First-principles data

Calculations on LiCu2F6 (#150) with TPSS yield a net magnetization of 0.33 Bohr magnetons per atom.
With LDA, we obtain for MnPtCuAl (F-43m) (spins up-up-down-down) a net magnetization of 0.00 Bohr magnetons per atom.
With GGA-PBEsol, we obtain for NdAlSi2 (#164) (biaxially strained by +0.8% in the (0001) plane) a net magnetization of 0.85 Bohr magnetons per atom.
With r²SCAN, we obtain for PtCoNi (#156) a net magnetization of 0.98 Bohr magnetons per atom.
With r2SCAN+D3(BJ), we obtain for VHfNbS6 (#146) a net magnetization of 0.22 Bohr magnetons per atom.
Calculations on 1T-VSe2 (at 1.5 GPa) with r2SCAN+D3(BJ) yield a net magnetization of 0.35 Bohr magnetons per atom.
With r²SCAN, we obtain for AlB2-type MnB2 (remark: not the ground state) a net magnetization of 0.95 Bohr magnetons per atom. Experiment gives it a saturation moment per atom of 0.0833 μB (AlB2 type, bulk magnetic measurements).
With revTPSS, we obtain for Fe2Ga (P-3m1) a net magnetization of 1.55 Bohr magnetons per atom.
Calculations on Y3MnAl3Sn2 (#189) with r²SCAN yield a net magnetization of 0.32 Bohr magnetons per atom.
With GGA-PBEsol, we obtain for Ta4ReWMnFe (#25) a net magnetization of 0.04 Bohr magnetons per atom.
Calculations on Fe7Pt2Pd5 (#123) with TASK yield a net magnetization of 1.80 Bohr magnetons per atom.
With MS-B86bl, we obtain for InMnVF6 (#163) a net magnetization of 0.78 Bohr magnetons per atom.